First-principles data

compound & space group & case & method & remark & result \\
\hline
TaMo7 & Immm & (001) surface, sites: 1 & RPA, on RPBE's structures & - & E$_{ads}$(S) from the RPA -3.39 eV \\
CLa & I4/mmm, #139 & - & r2SCAN & - & computed band gap 0.00 eV \\
Ag$_2$GeMgTe$_4$ & I-42m, #121 & - & r2SCAN & - & ε$_∞$ (r2SCAN) 9.89 \\
S$_3$Sb$_8$Se$_9$ & P-1, #2 & - & HSE06 & - & computed band gap 1.48 eV \\
MgNb2O6 & Pbcn & (011) surface & r2SCAN+rVV10 & perhaps lowered by a distortion & surface energy σ 1.33 J/m2 \\
AlN & - & - & HSE06+D3 & - & magnetic moment per atom 0.00 Bohr magnetons per atom \\
BiIrO4 & C2/c & (100) surface & r2SCAN & - & non-dissociative H$_2$ adsorption energy with the r2SCAN functional -0.09 eV \\
MgAgAs-type LuNiSb & - & - & r2SCAN & - & E$_{form}$ -0.96 eV atom⁻¹ \\